DFT results

We ran PBEsol on GaMn3 (No. 223) and found that its crystal density is 8.783 g/cm^3, its average nearest-neighbor distance is 2.296 angstrom, its a-axis length is 4.460 angstrom and its mean bond length between the Mn site and its 14 nearest neighbours is 2.591 angstrom. As measured, GaMn3 (tetragonal, I4/mmm) has a density of 7184 kg/m³, or 7.184 g/cm³ (300 K, from X-ray cell).
When CuCd (Pm-3m) (+0.5% biaxial strain in the (001) plane) is calculated with r2SCAN, the crystal density is 9.275 g/cm^3, the average nearest-neighbor distance is 2.735 angstrom, the minimum first-shell distance around Cu is 2.735 angstrom, the first-shell Cu bond distance (max.) is 2.735 angstrom and the strain perpendicular to the (001) plane is -0.584 %.
We ran PBE+D3(BJ) on YBr3 (C2/m) and found that its crystal density is 3.966 g/cm^3, its average nearest-neighbor distance is 2.793 angstrom, its a-axis length is 7.064 angstrom, its unit-cell edge length b is 12.20 angstrom, its lattice parameter c is 6.802 angstrom and its conventional unit cell angle β is 110.2 deg. As measured, YBr3 (FeCl3 type, R-3) has a density of 3.95 g/cm³.
We ran PBE on ordered GaTe0.75S0.25 (No. 65) and found that its crystal density is 5.277 g/cm^3, its average nearest-neighbor distance is 2.746 angstrom, its a-axis length is 6.611 angstrom, its unit-cell edge length b is 11.48 angstrom, its lattice parameter c is 11.50 angstrom and its avg. 1NN shell distance (Ga site) is 3.174 angstrom.
When Sn3MoS8 (No. 166) is calculated with PBE (remark: not the ground state), the crystal density is 4.053 g/cm^3, the average nearest-neighbor distance is 2.520 angstrom, the a-axis length is 7.511 angstrom, the lattice parameter c is 17.83 angstrom and the mean bond length between the Mo site and its 6 nearest neighbours is 2.454 angstrom.
When Mg3CdO4 (Cm) is calculated with PBEsol, the crystal density is 4.226 g/cm^3, the average nearest-neighbor distance is 2.058 angstrom, the a-axis length is 10.73 angstrom, the unit-cell edge length b is 3.580 angstrom, the lattice parameter c is 10.77 angstrom and the conventional unit cell angle β is 108.7 deg.
We ran PBEsol on VCr2MoN4 (Pmm2) and found that its crystal density is 7.493 g/cm^3, its average nearest-neighbor distance is 2.038 angstrom, its a-axis length is 2.723 angstrom, its unit-cell edge length b is 5.300 angstrom, its lattice parameter c is 4.714 angstrom and its mean bond length between the V site and its 6 nearest neighbours is 2.050 angstrom.
We ran r2SCAN on Ta2Br (No. 12) and found that its crystal density is 12.61 g/cm^3, its average nearest-neighbor distance is 2.680 angstrom, its a-axis length is 5.172 angstrom, its unit-cell edge length b is 3.427 angstrom, its lattice parameter c is 6.589 angstrom and its conventional unit cell angle β is 95.19 deg.
We ran PBEsol on GaAgTe2 (No. 39) and found that its crystal density is 6.001 g/cm^3, its average nearest-neighbor distance is 2.637 angstrom, its a-axis length is 8.813 angstrom, its unit-cell edge length b is 8.828 angstrom and its lattice parameter c is 12.31 angstrom. When GaAgTe2 (chalcopyrite, I-42d) is measured, the density is 6.08 g/cm³ (298 K).
When Mn2SSe (P4mm) is calculated with PBE+D3(BJ), the crystal density is 5.383 g/cm^3, the average nearest-neighbor distance is 2.268 angstrom, the a-axis length is 3.530 angstrom, the lattice parameter c is 5.470 angstrom and the mean bond length between the Mn site and its 8 nearest neighbours is 2.398 angstrom.
When AlCoIrW (No. 99) is calculated with PBEsol, the crystal density is 14.70 g/cm^3, the average nearest-neighbor distance is 2.522 angstrom, the a-axis length is 2.783 angstrom, the lattice parameter c is 6.736 angstrom and the mean bond length between the W site and its 14 nearest neighbours is 2.802 angstrom.
When CsCl-type GaCo (+3% biaxial strain in the (110) plane) is calculated with PBE, the crystal density is 8.624 g/cm^3, the average nearest-neighbor distance is 2.481 angstrom, the minimum first-shell distance around Ga is 2.481 angstrom, the first-shell Ga bond distance (max.) is 2.570 angstrom and the strain perpendicular to the (110) plane is -2.393 %.
When SnPdCuAg (No. 160) is calculated with PBEsol, the crystal density is 10.34 g/cm^3, the average nearest-neighbor distance is 2.650 angstrom, the a-axis length is 4.475 angstrom, the lattice parameter c is 22.04 angstrom and the mean bond length between the Pd site and its 14 nearest neighbours is 2.930 angstrom.
We ran r2SCAN on Nb3C2 (No. 194) and found that its crystal density is 7.487 g/cm^3, its average nearest-neighbor distance is 2.175 angstrom, its a-axis length is 3.176 angstrom, its lattice parameter c is 15.37 angstrom and its avg. 1NN shell distance (Nb site) is 2.211 angstrom.
When TiNbGe2Si2 (C2) is calculated with r2SCAN, the crystal density is 6.261 g/cm^3, the average nearest-neighbor distance is 2.580 angstrom, the a-axis length is 4.905 angstrom, the unit-cell edge length b is 8.500 angstrom, the lattice parameter c is 4.990 angstrom and the conventional unit cell angle β is 119.2 deg.
We ran PBE on Co9WTa2 (No. 164) and found that its crystal density is 12.57 g/cm^3, its average nearest-neighbor distance is 2.538 angstrom, its a-axis length is 5.117 angstrom, its lattice parameter c is 6.269 angstrom and its mean bond length between the W site and its 12 nearest neighbours is 2.544 angstrom.
When BaI2 (No. 225) is calculated with PBE, the crystal density is 4.456 g/cm^3, the average nearest-neighbor distance is 3.617 angstrom, the a-axis length is 8.354 angstrom and the mean bond length between the I site and its 4 nearest neighbours is 3.617 angstrom. In the lab, BaI2 (orthorhombic, Pnma) shows a density of 5.236 g/cm³.
We ran PBEsol on CrFeSTe (P3m1) and found that its crystal density is 6.868 g/cm^3, its average nearest-neighbor distance is 2.459 angstrom, its a-axis length is 3.501 angstrom, its lattice parameter c is 6.092 angstrom and its mean bond length between the Fe site and its 7 nearest neighbours is 2.535 angstrom.
We ran r2SCAN on Ru5HfN6 (No. 187) and found that its crystal density is 7.876 g/cm^3, its average nearest-neighbor distance is 1.971 angstrom, its a-axis length is 3.217 angstrom, its lattice parameter c is 18.07 angstrom and its mean bond length between the Ru site and its 6 nearest neighbours is 2.452 angstrom.
We ran PBEsol on Ni2OS (No. 156) and found that its crystal density is 5.503 g/cm^3, its average nearest-neighbor distance is 1.964 angstrom, its a-axis length is 3.271 angstrom, its lattice parameter c is 5.387 angstrom and its mean bond length between the Ni site and its 4 nearest neighbours is 2.027 angstrom.
When NaZn2Mg2 (I4/mmm) is calculated with LDA, the crystal density is 3.270 g/cm^3, the average nearest-neighbor distance is 2.782 angstrom, the a-axis length is 3.715 angstrom, the lattice parameter c is 14.89 angstrom and the mean bond length between the Mg site and its 5 nearest neighbours is 2.841 angstrom.
When CuAlCr4S8 (F-43m) (+1.5% biaxial strain in the (001) plane) is calculated with PBE, the crystal density is 3.670 g/cm^3, the average nearest-neighbor distance is 2.332 angstrom, the minimum first-shell distance around S is 2.309 angstrom, the first-shell S bond distance (max.) is 2.477 angstrom and the strain perpendicular to the (001) plane is -1.434 %.
When AlC6 (No. 191) is calculated with PBE, the crystal density is 1.621 g/cm^3, the average nearest-neighbor distance is 1.722 angstrom, the a-axis length is 4.268 angstrom, the lattice parameter c is 6.431 angstrom and the mean bond length between the Al site and its 30 nearest neighbours is 3.977 angstrom.
When Cu3NaO2 (No. 166) is calculated with PBEsol, the crystal density is 4.753 g/cm^3, the average nearest-neighbor distance is 1.882 angstrom, the a-axis length is 5.992 angstrom and the lattice parameter c is 8.279 angstrom.
When Ga2AlN2As (No. 119) is calculated with PBE, the crystal density is 5.112 g/cm^3, the average nearest-neighbor distance is 2.062 angstrom, the a-axis length is 3.491 angstrom, the lattice parameter c is 14.36 angstrom and the mean bond length between the Al site and its 4 nearest neighbours is 1.963 angstrom.
We ran r2SCAN on SnNbPb2O6 (No. 87) and found that its crystal density is 8.793 g/cm^3, its average nearest-neighbor distance is 2.157 angstrom, its a-axis length is 5.729 angstrom, its lattice parameter c is 8.308 angstrom and its mean bond length between the Pb site and its 8 nearest neighbours is 2.758 angstrom.
We ran r2SCAN on GaIn2As3 (No. 44) and found that its crystal density is 5.479 g/cm^3, its average nearest-neighbor distance is 2.520 angstrom, its a-axis length is 4.210 angstrom, its unit-cell edge length b is 12.64 angstrom, its lattice parameter c is 5.971 angstrom and its mean bond length between the As site and its 4 nearest neighbours is 2.583 angstrom.
When Ti2Hf2VN5 (I4mm) is calculated with PBEsol, the crystal density is 9.421 g/cm^3, the average nearest-neighbor distance is 2.098 angstrom, the a-axis length is 3.056 angstrom, the lattice parameter c is 21.65 angstrom and the mean bond length between the Hf site and its 6 nearest neighbours is 2.169 angstrom.
When ordered CoTiSi0.5Ge0.5 (No. 187) is calculated with PBEsol, the crystal density is 6.610 g/cm^3, the average nearest-neighbor distance is 2.458 angstrom, the a-axis length is 4.280 angstrom, the lattice parameter c is 4.978 angstrom and the mean bond length between the Ti site and its 11 nearest neighbours is 2.636 angstrom.
When Hg5S3Se2 (R3m) is calculated with PBE, the crystal density is 7.322 g/cm^3, the average nearest-neighbor distance is 2.618 angstrom, the a-axis length is 4.317 angstrom, the lattice parameter c is 53.01 angstrom and the mean bond length between the Hg site and its 4 nearest neighbours is 2.647 angstrom.
When Ag3LiCl4 (No. 215) (-3% biaxial strain in the (001) plane) is calculated with PBE, the crystal density is 3.840 g/cm^3, the average nearest-neighbor distance is 2.477 angstrom, the minimum first-shell distance around Cl is 2.398 angstrom, the first-shell Cl bond distance (max.) is 2.612 angstrom and the strain perpendicular to the (001) plane is 4.915 %.
When alpha-Ga2O3 (R-3c) is calculated with PBEsol, the crystal density is 6.400 g/cm^3, the average nearest-neighbor distance is 1.932 angstrom, the a-axis length is 5.005 angstrom, the lattice parameter c is 13.45 angstrom and the shortest Ga nearest-neighbor distance is 1.932 angstrom. Measurements on it find a density of 6.44 g/cm³ (α, X-ray density) and a = 4.979, c = 13.429 Å (α (corundum type), 297 K, X-ray diffraction).